low-cristobalite SiO₂(101) with 4.9 single silanol groups per square nanometre, reaction O-Cu(hfac)* + N2H4 → O-Cu(NHNH2)* + Hhfac (co-reactant's ligand exchange; following O-H* + Cu(hfac)2 → O-Cu(hfac)* + Hhfac; the grafted Cu is bonded to one O of the surface), surface cell area 1.63 nm² by rev-vdW-DF2//r2SCAN+rVV10 (remark: not checked against measurements) => adsorption energy before reaction (negative if bound) -1.45 eV, E(separated products) − E(separated reactants) -0.07 eV, reaction energy ΔE, separated reactants → separated products, at the most favorable site found -0.16 eV, E(adsorbed products) − E(separated reactants), before desorption -0.26 eV, energy needed to release the adsorbed product into the gas phase 0.19 eV
rutile SnO₂ (P4₂/mnm), In substitutional on Sn complexed with a Nb substitutional on Sn, charge +1, spin 1/2, about Cs symmetry, nucleus: O with 2 Sn at 2.16 to 2.18 Å and 1 In at 2.28 Å, with the most spin by HSE06 => net p-electron spin within the atom's projector augmented-wave sphere 0.712 electrons
bare wurtzite ZnO(10-10), ordered monolayer of the thiol C12H23F3S (R-SH → RS* + H*, R = 12,12,12-trifluorododecyl, H* on a surface anion), 2.98 molecules per nm², 1 per cell by optB88-vdW on rev-vdW-DF2 geometries (remark: not checked against measurements) => ΔE_rxn per molecule (vs uncoated surface + gas, negative if favourable) -3.33 eV
rutile TiO₂, F substitutional on O complexed with a Mg substitutional on Ti, charge -1, atom: Mg with 1 F at 2.01 Å and 5 O at 2.02 to 2.04 Å, part of the defect by HSE06 ΔSCF on r2SCAN geometries (remark: such values missed their lab check, which had only other elements; the frozen core may make Mg's shifts 10 to 20% too large) => Mg 2p XPS chemical shift vs. Mg on the Ti site (q = -2) 0.21 eV
the transition state of the gas-phase ligand exchange SiH(CH3)2(N(CH3)2) + BH3 → SiH2(CH3)(N(CH3)2) + BH2CH3, singlet path by ωB97X-D3(BJ) => breaking silicon–carbon bond distance 1.98 angstrom, Si-C Mayer bond order (breaking bond) 0.78, breaking boron–hydrogen bond distance 1.21 angstrom, B-H Mayer bond order (breaking bond) 0.77, Si-H distance (forming bond) 2.08 angstrom, BO_Mayer(Si–H) of the forming bond 0.14
gaseous FeI3, name: iron triiodide by binary-encounter-Bethe (BEB) theory on G0W0 levels//ωB97X-D3(BJ) (remark: not checked against measurements) => 70 eV total electron ionisation (EI) cross-section 19.2 Å², 100 eV total electron ionisation (EI) cross-section 17.8 Å², 200 eV total electron ionisation (EI) cross-section 13.4 Å², 500 eV total electron ionisation (EI) cross-section 7.67 Å², 1000 eV total electron ionisation (EI) cross-section 4.62 Å²
fluorinated β-Ga2O3(010), with 2.9 terminal F and 8.7 bridging F per nm², etch step *GaF3 + HCl(g) → *GaF3-Cl + H (on 1 O), where Cl is shared with Ga (HCl splitting its H-Cl bond), 1.37 nm² cell by HSE06-D3(BJ)//r2SCAN+rVV10 (remark: not checked against measurements; other bonds change too; the product isn't quite the equation's; the surface is metastable, as it has a lower form) => energy barrier for the reverse reaction 1.83 eV
α-quartz GeO2 (P3121), interstitial Zr, in the lowest form on its migration path by HSE06 (remark: a rival form or path lies close; not checked against measurements) => P_min (q = +4, EF at VBM), lowest principal value of the elastic dipole tensor Pij (P > 0 for expansion) -7.2 eV, elastic dipole P_mid (intermediate eigenvalue, positive for outward expansion of the crystal), charge +4, EF = VBM -3.2 eV, P_max(q = +4, EF = E_VBM), largest eigenvalue of the elastic dipole tensor (positive = expansion) 2.0 eV
H_i in a-In-Sn-Zn-O (In:Sn:Zn = 1:1:1), sample-averaged by HISS (remark: a learned potential made the glass; not checked against measurements) => E_CBM − ε(+1/-1) for the lowest-energy site at each q (hydride only at q = -1) -0.90 eV
free-standing (100) slab of polar orthorhombic (Pca21) Hf₀.₅Zr₀.₅O₂ with 6 cation layers, polarization along c, alternating Hf and Zr planes, 2 O per 26 Å² cell on each surface replaced by 2 F each by HSE06 on r2SCAN+rVV10 geometries (remark: not checked against measurements; the bare film is only metastable) => substitution energy per O replaced with 2 F, relative to the clean slab, with HF as reactant and H₂O as by-product (negative if exothermic) -2.022 eV, change in ionization potential relative to the bare film (from the bulk VBM, averaged over both surfaces) 1.65 eV
a single S adatom on Cu(110) by r2SCAN+rVV10 (remark: not checked against measurements) => ΔE_ads from the free atom (negative = exothermic) -5.226 eV
MoP (P-6m2), WC prototype, fully relaxed shear in the (0001)[2-1-10] slip system by PBEsol => τ_true at shear strain γ = 1.4% 2.57 GPa, τ_true at shear strain γ = 3.5% 6.36 GPa, τ_true at shear strain γ = 7% 12.3 GPa, τ_true at shear strain γ = 10.5% 17.6 GPa, τ_true at shear strain γ = 14% 21.9 GPa, τ_true at shear strain γ = 17.5% 25.2 GPa